Calculated properties

| crystal | case | functional | remark | thermodynamic transition level ε(0/-1) relative to the Ge valence band maximum [eV] |
|---|---|---|---|---|
| interstitial H near the GeO₂/Ge(110) interface | d = 7.7 Å into Ge from interface 1, 2-fold Ge coordination for q = +1, 1-fold for q = -1 | TASK | one site in one model; a metastable level in HSE06; its depth differs with its charge; the same calculation in HSE06 missed its lab check | 0.02 |